Computed values

r²SCAN ΔSCF on r²SCAN+rVV10 geometries predicts that a surface Hf atom (bonded to 6 O, and to F of the adsorbate; 1.4 Å below the adsorbate-free surface's top heavy atom; one of 2 alike) beside intact adsorbed SiF4 on bare monoclinic HfO2(-111) (coverage 0.76 per nm²) (remark: its lab check passed, but had no case like this; at best metastable, as a reacted form is lower; less sure for a transition metal in a compound) has a Hf 4f7/2 binding energy shift relative to the substrate peak of 0.23 eV, an initial-state part of BE(Hf 4f7/2) − BE(substrate Hf 4f7/2) of 0.12 eV and a screening component of the substrate-referenced hafnium 4f7/2 binding-energy shift of 0.11 eV.